Simulation summary

TiN(100) (clean surface), reaction MoCl5 → MoCl4* + Cl* at a full inhibitor layer of p-toluidine (bound by toluidine → C7H8N* + ½ H2; 5.6 per nm²), cell footprint 1.78 nm², gas pressure set to 10 Pa / transition-state theory on rev-vdW-DF2//r2SCAN+rVV10 (remark: not checked against measurements; from a constrained structure, not a true saddle; the top may be a constrained point on the way into the layer; with estimated vibrations) / log10 of the reaction probability per collision (400 °C) -53.3